Simulation summary

[PBE+D3(BJ)] PbSi4C7 in P-6, #174, fixed GeSi4C7 cell: average nearest-neighbor distance = 1.662 Å, avg. NN distance at the Pb site (3 neighbors) = 2.122 Å
[PBE] CoNiGe2 in Pmm2, #25, fixed CoNiSn2 cell: average nearest-neighbor distance = 2.592 Å, avg. NN distance at the Ge site (6 neighbors) = 2.642 Å
[PBEsol] anatase (TiO2), sheared by +1.5% between the [110] and [001] axes: average nearest-neighbor distance = 1.929 Å, minimum distance from O to its nearest neighbors = 1.929 Å, longest O–neighbour distance in the first coordination sphere = 1.985 Å
[r2SCAN] 10H-ZnS in P63mc, -1.5% uniaxial strain along [11-20], other dimensions held: average nearest-neighbor distance = 2.319 Å, minimum distance from S to its nearest neighbors = 2.319 Å, longest S–neighbour distance in the first coordination sphere = 2.330 Å
[r2SCAN+D3(BJ)] alpha-BeCl2 in Ibam, +4.5% uniaxial strain along [001], other dimensions held: average nearest-neighbor distance = 2.044 Å, minimum distance from Be to its nearest neighbors = 2.044 Å, longest Be–neighbour distance in the first coordination sphere = 2.044 Å
[PBE] Sr2RuSnO6 in I4/m, +2.4% uniaxial strain along [100], other dimensions held (remark: not the ground state): average nearest-neighbor distance = 2.144 Å, minimum distance from O to its nearest neighbors = 1.975 Å, longest O–neighbour distance in the first coordination sphere = 2.122 Å
[PBEsol] Hg6S5Se in P-4m2, on the lattice of Cd6S5Se: average nearest-neighbor distance = 2.533 Å, avg. NN distance at the Hg site (4 neighbors) = 2.541 Å
[PBEsol] RuCo in R-3m, #166, sheared by +3.6% between the [11-20] and [1-100] axes (remark: not the ground state): average nearest-neighbor distance = 2.531 Å, minimum distance from Ru to its nearest neighbors = 2.531 Å, longest Ru–neighbour distance in the first coordination sphere = 2.621 Å
[PBE] BaSrRu2O6 in P4/mmm, #123, uniaxial ε_[110] = +2%, ε_⊥ = 0: average nearest-neighbor distance = 2.168 Å, minimum distance from O to its nearest neighbors = 1.976 Å, longest O–neighbour distance in the first coordination sphere = 2.026 Å
[PBE] YSc4N5 in Immm, #71, (001) biaxial strain, ε_∥ = +3%, ε_⊥ = 0: average nearest-neighbor distance = 2.298 Å, minimum distance from N to its nearest neighbors = 2.274 Å, longest N–neighbour distance in the first coordination sphere = 2.408 Å
[PBEsol] SnGeSi12 in R3m, #160, (0001) biaxial strain, ε_∥ = +1.5%, ε_⊥ = 0: average nearest-neighbor distance = 2.383 Å, minimum distance from Sn to its nearest neighbors = 2.515 Å, longest Sn–neighbour distance in the first coordination sphere = 2.601 Å
[PBE] GaScN2 in Cm, on the lattice of GaAlN2: average nearest-neighbor distance = 1.905 Å, avg. NN distance at the Sc site (4 neighbors) = 1.999 Å